{"formula": "defect complex of an oxygen vacancy and an added sulfur atom near the a-Al₂O₃/a-InGaZn₄O₇ heterointerface", "case": "z = 0.1 Å into amorphous Al₂O₃, with z = 0 at interface 1", "xc": "r²SCAN", "remark": "one site in one model; one charge is only metastable; the glass itself may hold the carrier; includes a wider rearrangement of the stack; the same calculation in HSE06 missed its lab check", "Et − Ev (+1/0), a-InGaZn₄O₇ [eV]": -0.09}
{"formula": "V_O–2H complex near the interface of a-HfO₂ on a-InGaZn₄O₇", "case": "z = 0.2 Å into amorphous HfO₂, with z = 0 at interface 1", "xc": "TASK", "remark": "one site in one model; one charge is only metastable; the passivant doesn't stay bonded at the defect; the defect moves or rebonds away from this site; a nearby site is lower; a lower state of another sort isn't counted; includes a wider rearrangement of the stack; the same calculation in HSE06 missed its lab check", "Et − Ev (+4/+2), a-InGaZn₄O₇ [eV]": 2.69}